DFT results

Crystal  Space group  Case  Functional  Remark  Ideal strength in compression (first peak of true stress vs. strain) [GPa]  Engineering compression strain ε_peak corresponding to the peak stress [%]  Normalised ideal strength σ_id/E
AsIn  No. 216  compressive loading in the [111] direction, uniaxial stress state  r2SCAN  not checked against measurements; in r2SCAN an instability sets in before the peak  14.6  22  0.155